DFT results

| crystal | theory | remark | result |
|---|---|---|---|
| TiC on thirteen monolayers of aluminum nitride on GaN strained by +0%, with indium in atomic plane 6 of the channel | LDA | planes in order from the GaN | 2DEG density 24.0 10¹²/cm²; barrier height (mean) 2.17 eV; minimum nitride-plane buckling 0.55 Å; 2D electron gas depth 11.4 Å; subband spacing 0.676 eV |
| Ti on nitride planes Al·Al·Al·Al·Al·Al·Al·Al·Al·Al on GaN at −2.2% strain, In in channel plane 2 | LDA | planes in order from the GaN | 2DEG density 40.8 10¹²/cm²; barrier height (mean) 1.54 eV; minimum nitride-plane buckling 0.57 Å; 2D electron gas depth 3.41 Å; subband spacing 1.13 eV |
| AlN/GaN gated with TiN (strain = −1.5%, barrier thickness = 11 ML, In in channel layer no. 2) | PBE | planes in order from the GaN | 2DEG density 25.2 10¹²/cm²; minimum nitride-plane buckling 0.59 Å; 2D electron gas depth 3.76 Å; subband spacing 0.977 eV |
| Zr on nitride planes Al·Al·Al·Al·Al·Al·Al·Al·Al·Ga on GaN at +0.5% strain, In in channel plane 4 | PBE | planes in order from the GaN | 2DEG density 27.3 10¹²/cm²; barrier height (mean) 1.59 eV; minimum nitride-plane buckling 0.57 Å; 2D electron gas depth 7.78 Å; subband spacing 0.964 eV |
| NbC on nitride planes Al·Al·Al·Al·Al·Al·Al·Al·Al·Al·Al on GaN at +0% strain, In in channel plane 5 | PBE | planes in order from the GaN | 2DEG density 17.9 10¹²/cm²; barrier height (mean) 1.98 eV; minimum nitride-plane buckling 0.58 Å; 2D electron gas depth 10.0 Å; subband spacing 0.885 eV |
| TaC/AlN/GaN stack at +0% strain with a 10-ML-thick barrier and In in monolayer 2 of the channel | PBEsol | planes in order from the GaN | 2DEG density 14.8 10¹²/cm²; barrier height (mean) 2.01 eV; minimum nitride-plane buckling 0.57 Å; 2D electron gas depth 3.67 Å; subband spacing 0.820 eV |
| Hf on nitride planes Al·Ga·Al·Al·Ga·Al·Al·Ga·Al·Al on GaN at −1% strain, In in channel plane 2 | PBE | planes in order from the GaN | 2DEG density 14.8 10¹²/cm²; barrier height (mean) 1.16 eV; minimum nitride-plane buckling 0.59 Å; 2D electron gas depth 3.58 Å; subband spacing 0.936 eV |
| HfN on nitride planes Al·Al·Al·Al·Al·Al·Al·Al·Al·Al·Al·Al·Al·Al on GaN at −1.8% strain, In in channel plane 4 | LDA | planes in order from the GaN | 2DEG density 43.4 10¹²/cm²; barrier height (mean) 1.46 eV; minimum nitride-plane buckling 0.56 Å; 2D electron gas depth 7.48 Å |
| −1.2%-strained GaN heterostructure with five AlN and then three GaN monolayers, a top layer of MoN and indium in plane 2 of the channel | PBEsol | planes in order from the GaN | 2DEG density 14.9 10¹²/cm²; barrier height (mean) 1.37 eV; minimum nitride-plane buckling 0.58 Å; 2D electron gas depth 3.64 Å; subband spacing 0.939 eV |
| NbN on nitride planes Al·Al·Al·Al·Ga·Al·Al·Ga·Al·Al on GaN at −2.4% strain, In in channel plane 2 | PBE | planes in order from the GaN | 2DEG density 16.6 10¹²/cm²; minimum nitride-plane buckling 0.61 Å; 2D electron gas depth 3.81 Å; subband spacing 1.04 eV |
| Sc on nitride planes Al·Al·Al·Al·Al·Al·Al·Al·Al·Al·Ga·Ga on GaN at −2% strain, In in channel plane 3 | PBE | planes in order from the GaN | 2DEG density 21.8 10¹²/cm²; barrier height (mean) 1.91 eV; minimum nitride-plane buckling 0.61 Å; 2D electron gas depth 5.97 Å; subband spacing 1.14 eV |